crystal & symmetry & theory & result \\
\hline
Au5GeBi & P4/mmm & DFT (r2SCAN) & interband ε2 at 3 eV 13; interband ε2 at 5 eV 6.0 \\
WPt2 & Cmcm & DFT (r2SCAN) & interband ε2 at 0.5 eV 46; interband ε2 at 0.75 eV 33; interband ε2 at 1 eV 27; interband ε2 at 1.25 eV 26; interband ε2 at 1.5 eV 30; interband ε2 at 2 eV 28 \\
TiW2Se2S4 & P3m1 & r2SCAN+rVV10 & interband ε2 at 3 eV 11; interband ε2 at 5 eV 10 \\
Fe-Co compound Fe4Co5 & I4/mmm & DFT (r2SCAN) & interband ε2 at 3 eV 18; interband ε2 at 5 eV 5.0 \\
Sc-Mg-Ni compound Sc6MgNi5 & Cmmm & DFT (r2SCAN) & interband ε2 at 3 eV 13; interband ε2 at 5 eV 7.6 \\
ordered K0.5Li0.5Se & I-42d & r2SCAN+rVV10 & interband ε2 at 3 eV 1.5; interband ε2 at 5 eV 1.4 \\
Sr-Mg-Al compound SrMgAl & Imma & DFT (r2SCAN) & interband ε2 at 0.5 eV 63; interband ε2 at 0.75 eV 46; interband ε2 at 1 eV 31; interband ε2 at 1.25 eV 26; interband ε2 at 1.5 eV 17; interband ε2 at 2 eV 14 \\
Sr-Ir-Ga compound SrIrGa4 & Cmcm & DFT (r2SCAN) & interband ε2 at 3 eV 11; interband ε2 at 5 eV 5.6 \\
Hf-Ru-Au compound Hf3Ru2Au & P4/mmm & DFT (r2SCAN) & interband ε2 at 0.5 eV 40; interband ε2 at 0.75 eV 29; interband ε2 at 1 eV 41; interband ε2 at 1.25 eV 30; interband ε2 at 1.5 eV 23; interband ε2 at 2 eV 16 \\
Bi2Cu2ScO4Se2 & I4/mmm & r2SCAN+rVV10 & interband ε2 at 0.5 eV 15; interband ε2 at 0.75 eV 9.8; interband ε2 at 1 eV 0.69; interband ε2 at 1.25 eV 0.44; interband ε2 at 1.5 eV 0.74; interband ε2 at 2 eV 1.1 \\
Mg-Pd compound MgPd5 & Cmmm & DFT (r2SCAN) & interband ε2 at 3 eV 9.8; interband ε2 at 5 eV 5.0 \\
Ni-Pt-Cu compound Ni5Pt2Cu & I4/mmm & DFT (r2SCAN) & interband ε2 at 0.5 eV 101; interband ε2 at 0.75 eV 50; interband ε2 at 1 eV 44; interband ε2 at 1.25 eV 37; interband ε2 at 1.5 eV 30; interband ε2 at 2 eV 19 \\